First-principles data

formula	space group	theory	remark	result
FeSi₂Ti₂	C2/m	r²SCAN	-	elongation of the equilibrium morphology 1.05; Wulff shape flatness 1.14; area fraction of the dominant facet family in the Wulff shape 23 %; weighted surface energy of the Wulff shape 2.02 J m⁻²; E_f of a 5 nm nanoparticle -0.421 eV/atom
Au₂Ca₆Cs₂PbSb₃	P4mm	r2SCAN+rVV10	-	elongation of the equilibrium morphology 1; Wulff shape flatness 2.9; area fraction of the dominant facet family in the Wulff shape 60 %; weighted surface energy of the Wulff shape 0.35 J m⁻²; E_f of a 5 nm nanoparticle -0.748 eV/atom; sphericity (Wulff construction) 0.75
tetragonal BFe₃	I4̄	r²SCAN	-	elongation of the equilibrium morphology 1.05; Wulff shape flatness 1; area fraction of the dominant facet family in the Wulff shape 24 %; weighted surface energy of the Wulff shape 2.57 J m⁻²; E_f of a 5 nm nanoparticle 0.051 eV/atom; sphericity (Wulff construction) 0.97
C₂TeZr₃	R3̄m	r²SCAN	-	elongation of the equilibrium morphology 1; area fraction of the dominant facet family in the Wulff shape 92 %
CoMnSn₄	I422	r²SCAN	-	elongation of the equilibrium morphology 1; Wulff shape flatness 1.05; area fraction of the dominant facet family in the Wulff shape 46 %; weighted surface energy of the Wulff shape 0.65 J m⁻²; E_f of a 5 nm nanoparticle 0.164 eV/atom; sphericity (Wulff construction) 0.93
AgCu₃	P4/nmm	r²SCAN	-	elongation of the equilibrium morphology 1; Wulff shape flatness 1.34; area fraction of the dominant facet family in the Wulff shape 29 %; weighted surface energy of the Wulff shape 1.28 J m⁻²; E_f of a 5 nm nanoparticle 0.191 eV/atom; sphericity (Wulff construction) 0.93
Li₆NaO₂₀RbSi₈	C2/m	r2SCAN+rVV10	-	elongation of the equilibrium morphology 1.18; area fraction of the dominant facet family in the Wulff shape 65 %; sphericity (Wulff construction) 0.68
Co₂Ga₄O₉	P3̄c1	r2SCAN+U	-	elongation of the equilibrium morphology 1; Wulff shape flatness 1.43; area fraction of the dominant facet family in the Wulff shape 35 %; weighted surface energy of the Wulff shape 1.60 J m⁻²; E_f of a 5 nm nanoparticle -1.693 eV/atom; sphericity (Wulff construction) 0.91
V5W4S	Cmcm	r²SCAN	-	elongation of the equilibrium morphology 1.03; Wulff shape flatness 1.96; area fraction of the dominant facet family in the Wulff shape 48 %; weighted surface energy of the Wulff shape 2.17 J m⁻²; E_f of a 5 nm nanoparticle 0.007 eV/atom; sphericity (Wulff construction) 0.83
As₁₇Co₂Zr₁₆	R3̄m	r²SCAN	with most of the surface rearranged	elongation of the equilibrium morphology 1.34; Wulff shape flatness 1; area fraction of the dominant facet family in the Wulff shape 47 %; weighted surface energy of the Wulff shape 1.36 J m⁻²; E_f of a 5 nm nanoparticle -1.008 eV/atom; sphericity (Wulff construction) 0.93
Hf₃N₄Sc	Cmmm	r²SCAN	-	elongation of the equilibrium morphology 1.01; Wulff shape flatness 1.01; weighted surface energy of the Wulff shape 1.66 J m⁻²; E_f of a 5 nm nanoparticle -1.830 eV/atom; sphericity (Wulff construction) 0.81
BiSbSnTe	R3m	r2SCAN+rVV10	-	elongation of the equilibrium morphology 1
B₈C₈Nd₇S₂SeTe₂	P1	r2SCAN+rVV10	-	elongation of the equilibrium morphology 1.01; Wulff shape flatness 3.52; area fraction of the dominant facet family in the Wulff shape 58 %; weighted surface energy of the Wulff shape 0.80 J m⁻²; E_f of a 5 nm nanoparticle -0.822 eV/atom; sphericity (Wulff construction) 0.71
Ag₆F₁₂Mg	R3̄	r²SCAN	-	elongation of the equilibrium morphology 1.3; Wulff shape flatness 1; area fraction of the dominant facet family in the Wulff shape 41 %; weighted surface energy of the Wulff shape 0.33 J m⁻²; E_f of a 5 nm nanoparticle -1.630 eV/atom; sphericity (Wulff construction) 0.92
ScTe	P6₃/mmc	r2SCAN+rVV10	-	elongation of the equilibrium morphology 1.18; Wulff shape flatness 1; weighted surface energy of the Wulff shape 0.79 J m⁻²; E_f of a 5 nm nanoparticle -1.187 eV/atom; sphericity (Wulff construction) 0.93
Chevrel Mo₃Se₄	-	r2SCAN+rVV10	-	elongation of the equilibrium morphology 1; Wulff shape flatness 1.03; weighted surface energy of the Wulff shape 0.52 J m⁻²; E_f of a 5 nm nanoparticle -0.497 eV/atom; sphericity (Wulff construction) 0.88
B₆Ba₂BrCo₆Gd₂	Amm2	r²SCAN	with most of the surface rearranged	elongation of the equilibrium morphology 1.01; Wulff shape flatness 8.62; area fraction of the dominant facet family in the Wulff shape 81 %; weighted surface energy of the Wulff shape 0.43 J m⁻²; sphericity (Wulff construction) 0.48
Cl₈In₂Mg₃	P6₃mc	r2SCAN+rVV10	-	elongation of the equilibrium morphology 1; E_f of a 5 nm nanoparticle -1.768 eV/atom
AgCsHg₂Si₂Te₆	P1̄	r2SCAN+rVV10	-	elongation of the equilibrium morphology 1.12; Wulff shape flatness 1.84; area fraction of the dominant facet family in the Wulff shape 39 %; weighted surface energy of the Wulff shape 0.27 J m⁻²; E_f of a 5 nm nanoparticle -0.224 eV/atom; sphericity (Wulff construction) 0.86
LaMoO₆Sb	P1̄	r²SCAN	-	elongation of the equilibrium morphology 1.21; Wulff shape flatness 1.12; area fraction of the dominant facet family in the Wulff shape 21 %; weighted surface energy of the Wulff shape 0.58 J m⁻²; E_f of a 5 nm nanoparticle -2.399 eV/atom; sphericity (Wulff construction) 0.91
C₁₆Ga₅SnTa₂₂Tl	R3m	r²SCAN	-	elongation of the equilibrium morphology 1; Wulff shape flatness 6.9; area fraction of the dominant facet family in the Wulff shape 78 %; weighted surface energy of the Wulff shape 0.79 J m⁻²; E_f of a 5 nm nanoparticle -0.459 eV/atom; sphericity (Wulff construction) 0.53
Cu₂SnTe₃	Imm2	r2SCAN+rVV10	-	elongation of the equilibrium morphology 1.02; Wulff shape flatness 1.01; area fraction of the dominant facet family in the Wulff shape 33 %; weighted surface energy of the Wulff shape 0.45 J m⁻²; E_f of a 5 nm nanoparticle -0.049 eV/atom; sphericity (Wulff construction) 0.94
AlCa₂NiO₅	Ima2	r²SCAN	-	elongation of the equilibrium morphology 1.1; Wulff shape flatness 1.06; area fraction of the dominant facet family in the Wulff shape 25 %; weighted surface energy of the Wulff shape 1.39 J m⁻²; E_f of a 5 nm nanoparticle -2.547 eV/atom; sphericity (Wulff construction) 0.96
Ba₂CsO₁₂ReW₂	P1̄	r²SCAN	-	elongation of the equilibrium morphology 1.03; Wulff shape flatness 3.32; area fraction of the dominant facet family in the Wulff shape 61 %; weighted surface energy of the Wulff shape 0.24 J m⁻²; E_f of a 5 nm nanoparticle -2.547 eV/atom; sphericity (Wulff construction) 0.73
As₂C₆Sn₂Ta₂Ti₇	P2/m	r²SCAN	-	elongation of the equilibrium morphology 1.08; Wulff shape flatness 2.49; area fraction of the dominant facet family in the Wulff shape 58 %; weighted surface energy of the Wulff shape 1.14 J m⁻²; E_f of a 5 nm nanoparticle -0.726 eV/atom; sphericity (Wulff construction) 0.74
SbSi₂TeZr₂	P4mm	r²SCAN	-	elongation of the equilibrium morphology 1; Wulff shape flatness 2.66; area fraction of the dominant facet family in the Wulff shape 55 %; weighted surface energy of the Wulff shape 0.69 J m⁻²; E_f of a 5 nm nanoparticle -0.589 eV/atom; sphericity (Wulff construction) 0.77
N₃W₂	Cm	r²SCAN	-	elongation of the equilibrium morphology 1.03; Wulff shape flatness 1.17; area fraction of the dominant facet family in the Wulff shape 22 %; weighted surface energy of the Wulff shape 2.48 J m⁻²; E_f of a 5 nm nanoparticle -0.349 eV/atom; sphericity (Wulff construction) 0.95
AlCo₃Fe₅Zr₃	R3m	r²SCAN	-	elongation of the equilibrium morphology 1; Wulff shape flatness 1.02; area fraction of the dominant facet family in the Wulff shape 30 %; weighted surface energy of the Wulff shape 2.30 J m⁻²; E_f of a 5 nm nanoparticle 0.024 eV/atom; sphericity (Wulff construction) 0.98
CuO₂Ti₄	Cmcm	r²SCAN	-	elongation of the equilibrium morphology 1.05; Wulff shape flatness 1.04; area fraction of the dominant facet family in the Wulff shape 31 %; weighted surface energy of the Wulff shape 1.87 J m⁻²; E_f of a 5 nm nanoparticle -1.482 eV/atom; sphericity (Wulff construction) 0.94
CsMg4B3N6	C2/m	r²SCAN	with most of the surface rearranged	elongation of the equilibrium morphology 1.42; Wulff shape flatness 1.39; area fraction of the dominant facet family in the Wulff shape 32 %; weighted surface energy of the Wulff shape 0.58 J m⁻²; E_f of a 5 nm nanoparticle -0.912 eV/atom; sphericity (Wulff construction) 0.89
β-O₅PV₂	I4₁/amd	r²SCAN	-	elongation of the equilibrium morphology 1; Wulff shape flatness 1.09; weighted surface energy of the Wulff shape 1.30 J m⁻²; E_f of a 5 nm nanoparticle -2.424 eV/atom; sphericity (Wulff construction) 0.93
CsMo₂RbSb₃Se₃Tc₃W	P2₁/m	r2SCAN+rVV10	-	elongation of the equilibrium morphology 3.81; Wulff shape flatness 1.06; area fraction of the dominant facet family in the Wulff shape 29 %; E_f of a 5 nm nanoparticle -0.396 eV/atom